{"compound": "HgCd2Se3", "space_group": "Cc", "method": "GGA-PBEsol", "highest zone-centre vibration of the computed cell [cm⁻¹]": 189.1}
{"compound": "Mn1 Te1", "space_group": "Cmc2_1, No. 36", "system": "uniaxial strain ∥ [100]: +0.8%", "measured": "unstrained Mn1 Te1 (NiAs type, P63/mmc): ordered moment 5 μB (for Mn)", "method": "PBE0-1/3", "highest zone-centre vibration of the computed cell [cm⁻¹]": 190.5, "largest spin moment on one atom [μB]": 4.675, "energy relative to the unstrained cell [meV/atom]": 0.237, "uniaxial stress, positive in tension [GPa]": 0.291}
{"compound": "Ba3 O1 Si1", "space_group": "Imma, No. 74", "method": "PET-OMAD-S (machine-learned potential)", "highest zone-centre vibration of the computed cell [cm⁻¹]": 314.3}
{"compound": "As3 Ga3 In1 N1", "space_group": "Pm, No. 6", "method": "GGA-PBEsol", "highest zone-centre vibration of the computed cell [cm⁻¹]": 553.8, "energy of mixing from InGa3As4 and InGa3N4 in the Pm structure [meV/atom]": 81.24}
{"compound": "As2 Cl2 S1 Se1", "space_group": "Pm, No. 6", "method": "LDA", "highest zone-centre vibration of the computed cell [cm⁻¹]": 326.3}
{"compound": "TiZr3Pd2", "space_group": "P4mm", "method": "PET-OMat-S (machine-learned potential)", "highest zone-centre vibration of the computed cell [cm⁻¹]": 243.2}
{"compound": "Br2 Cl1 K1", "space_group": "R-3m, No. 166", "method": "HSE", "highest zone-centre vibration of the computed cell [cm⁻¹]": 177.8, "energy of mixing from KBr3 and KCl3 in the R-3m structure [meV/atom]": 74.38}
{"compound": "LiAg5In2Al4Se12", "space_group": "I-4", "method": "HSE", "highest zone-centre vibration of the computed cell [cm⁻¹]": 382.2, "energy of mixing from Ag3InAl2Se6 and Li3InAl2Se6 in the I-4 structure [meV/atom]": -0.858}
{"compound": "KNaIn2Br4", "space_group": "P2/m", "method": "LDA", "highest zone-centre vibration of the computed cell [cm⁻¹]": 160.7}
{"compound": "Cd3 Hg1 O4", "space_group": "Pm-3m, No. 221", "method": "PET-OMAD-S (machine-learned potential)", "highest zone-centre vibration of the computed cell [cm⁻¹]": 367.4, "energy of mixing from CdO and HgO in the Fm-3m structure [meV/atom]": 5.497}
{"compound": "CsIO3", "space_group": "R3m", "method": "GGA-PBEsol", "highest zone-centre vibration of the computed cell [cm⁻¹]": 762.7}
{"compound": "Pb3 Rh2 Sn1", "space_group": "Pn-3m, No. 224", "method": "GGA-PBEsol", "highest zone-centre vibration of the computed cell [cm⁻¹]": 150.6}
{"compound": "YFeC", "space_group": "P4/nmm", "method": "PET-OMat-S (machine-learned potential)", "highest zone-centre vibration of the computed cell [cm⁻¹]": 571.2}
{"compound": "Co1 Ta5", "space_group": "P2/m, No. 10", "method": "PET-OMat-S (machine-learned potential)", "highest zone-centre vibration of the computed cell [cm⁻¹]": 183.4}
{"compound": "K3BrCl2F6", "space_group": "C2/m", "method": "GGA-PBEsol", "highest zone-centre vibration of the computed cell [cm⁻¹]": 467.3, "energy of mixing from KClF2 and KBrF2 in the C2/m structure [meV/atom]": 1.103}
{"compound": "B4 MgS", "method": "GGA-PBEsol", "highest zone-centre vibration of the computed cell [cm⁻¹]": 348.4}
{"compound": "Ba1 Br6 K2 Mn1", "space_group": "P-3m1, No. 164", "method": "GGA-PBEsol", "highest zone-centre vibration of the computed cell [cm⁻¹]": 186.7, "largest spin moment on one atom [μB]": 4.468}
{"compound": "Ge1 Ti1 Zr1", "space_group": "I4/mmm, No. 139", "method": "PET-OMat-S (machine-learned potential)", "highest zone-centre vibration of the computed cell [cm⁻¹]": 300.9}
{"compound": "Ga1 In1 Lu3 N5", "space_group": "Imm2, No. 44", "method": "GGA-PBEsol", "highest zone-centre vibration of the computed cell [cm⁻¹]": 603.5}
{"compound": "SrCa2PbTeSe3", "space_group": "Pm", "method": "r²SCAN", "highest zone-centre vibration of the computed cell [cm⁻¹]": 219.5, "energy of mixing from SrCa2PbTe4 and SrCa2PbSe4 in the P2/m structure [meV/atom]": 23.68}
{"compound": "La4Te3SeCl4", "space_group": "Fmm2", "method": "HSE06+D3(BJ)", "highest zone-centre vibration of the computed cell [cm⁻¹]": 219.7}
{"compound": "CaMnRhAsP", "space_group": "Imm2", "method": "PET-OMat-S (machine-learned potential)", "highest zone-centre vibration of the computed cell [cm⁻¹]": 386.9, "energy of mixing from CaMnRhP2 and CaMnRhAs2 in the I-4m2 structure [meV/atom]": 0.717}
{"compound": "Cs4K2Rb2Se3S", "space_group": "Fmm2", "method": "r²SCAN", "highest zone-centre vibration of the computed cell [cm⁻¹]": 150.1, "energy of mixing from Cs2KRbS2 and Cs2KRbSe2 in the P-4m2 structure [meV/atom]": 1.520}
{"compound": "Ge1 Si1 Sn2", "space_group": "Imm2, No. 44", "method": "r²SCAN", "highest zone-centre vibration of the computed cell [cm⁻¹]": 362.9, "energy of mixing from SnGe and SnSi in the P-6m2 structure [meV/atom]": 3.041}
{"compound": "BaSrAu2Si4P6", "space_group": "Pm", "method": "HSE", "highest zone-centre vibration of the computed cell [cm⁻¹]": 519.8, "energy of mixing from BaAuSi2P3 and SrAuSi2P3 in the P21/m structure [meV/atom]": 2.282}
{"compound": "TlIn3H4S4", "space_group": "P1", "method": "r²SCAN+D3(BJ)", "highest zone-centre vibration of the computed cell [cm⁻¹]": 4357, "energy of mixing from InHS and TlHS in the P-1 structure [meV/atom]": -5.234}
{"compound": "As1 Ga2 In2 P2 Sb1", "space_group": "P2, No. 3", "method": "HSE", "highest zone-centre vibration of the computed cell [cm⁻¹]": 317.0, "energy of mixing from InGaPAs and InGaPSb in the P2221 structure [meV/atom]": 10.16}
{"compound": "MgCu2GeTe2Se2", "space_group": "Fmm2", "method": "AM05", "highest zone-centre vibration of the computed cell [cm⁻¹]": 270.9}
{"compound": "Al8 Ni3 Pt1", "space_group": "Pm-3m, No. 221", "method": "HSE", "remark": "doubtful", "highest zone-centre vibration of the computed cell [cm⁻¹]": 371.3}
{"compound": "K4Na4SOSe2", "space_group": "I4mm", "method": "Hartree-Fock", "highest zone-centre vibration of the computed cell [cm⁻¹]": 325.0}
{"compound": "C5 Ge1 Si6", "space_group": "P31m, No. 157", "method": "GGA-PBEsol", "highest zone-centre vibration of the computed cell [cm⁻¹]": 802.9, "energy of mixing from SiC and SiGe in the P63mc structure [meV/atom]": 202.6}
{"compound": "Ba6 Se8 Zr1", "space_group": "Fm-3m, No. 225", "method": "GGA-PBEsol", "highest zone-centre vibration of the computed cell [cm⁻¹]": 167.5, "Poisson's ratio (Hill average)": 0.262, "longitudinal speed of sound in a polycrystal [km/s]": 3.719, "transverse speed of sound in a polycrystal [km/s]": 2.112, "elastic Debye temperature [K]": 212.9}